DFT results

With transition-state theory on optB88-vdW//r2SCAN+rVV10 (no better than guessing on published processes), we obtain for the initial uptake of bis(ethylcyclopentadienyl)ruthenium with no inhibitor on bare Ru(0001) versus bare amorphous Al2O3 (at 10 Pa precursor) (remark: r2SCAN+rVV10 missed its lab check on sticking probabilities; first steps on ideal surfaces, not a film's selectivity; one patch of a glass that a learned potential made; the limits are for a further step that takes 1 s or no time; this approach missed its lab check on selectivity; uptake on Ru(0001) may be too high; uptake on bare Al2O3 may be too high) a lower limit of log10 of the uptake rate on Ru(0001) over that on bare Al2O3 (250 °C) of 0.0, a lower limit of log10 of the uptake rate on Ru(0001) over that on bare Al2O3 (350 °C) of 8.0, a upper limit of log10 of the uptake rate on Ru(0001) over that on bare Al2O3 (250 °C) of 17.4 and a upper limit of log10 of the uptake rate on Ru(0001) over that on bare Al2O3 (350 °C) of 17.4.